First-principles data

rev-vdW-DF2 predicts that the band of the Si-O stretch of OH bonded to Hf and Si (mixed with the motion of the slab's own bonds; one mode per cell) at the reacting site before the step O-H* + (O)2HfCl2* → (O)3HfCl* + HCl (earlier: HfCl4 binds at O-H and loses Cl as HCl, then the grafted group loses Cl as HCl to another O-H) on amorphous SiO₂ slab bearing 4.1 OH per square nanometer of surface (cell covering 1.5 square nanometres) (remark: not checked against measurements; one small patch, and a learned potential made the glass) has an integrated IR absorption intensity per cell, polarised along the surface normal of 39 km/mol. DFT-PBEsol gives the band of the rock of BH2 bonded to two Si (one mode per cell) at the reacting site after the step BH3(g) + H* → BH2* + H2(g) (at a surface Si atom) on H-passivated Si(001)-2×1 (cell covering 2.4 square nanometres) (remark: not checked against measurements; the product may have lower forms; rough, from few k-points) an IR intensity per cell summed over both in-plane directions of 55 km/mol.